Task: estimate the DD-r2SCAN result for an Ir substitutional on Ti in rutile TiO2 (N↑ − N↓ equivalent to 3 μB at q = +2 and 2 μB at q = +1) (remark: depends on the cell's size; from an extrapolated curve; such barriers missed their lab check, and real ones can be far lower).
Answer: classical electron-capture energy barrier from the crossing of the configuration-coordinate curves, initial charge +2 0.71 eV

Q: What does vdW-DF2 give for MoCl5 on an otherwise clean Pd(111) surface (adsorbed without dissociation, 0.95/nm²) (remark: the same calculation in r2SCAN+rVV10 missed its lab check)?
A: The adsorption energy, defined as E(adsorbate/surface) − E(surface) − E(free adsorbate) is -2.17 eV.